| crystal | symmetry | method | interband contribution to ε2 at 0.5 eV | interband contribution to ε2 at 0.75 eV | interband contribution to ε2 at 1 eV | interband contribution to ε2 at 1.25 eV | interband contribution to ε2 at 1.5 eV | interband contribution to ε2 at 2 eV |
|---|---|---|---|---|---|---|---|---|
| Zr6BSb2 | P-62m | r2SCAN meta-GGA | 35 | 33 | 33 | 37 | 31 | 21 |
| Sr3MgCu3 | Cmcm | r2SCAN meta-GGA | 96 | 54 | 37 | 23 | 16 | 9.3 |
| BaPtIn | C2/m | r2SCAN meta-GGA | 32 | 38 | 28 | 27 | 20 | 11 |
| ordered ScHf0.5Zr0.5 | R3m | r2SCAN meta-GGA | 80 | 51 | 34 | 33 | 26 | 17 |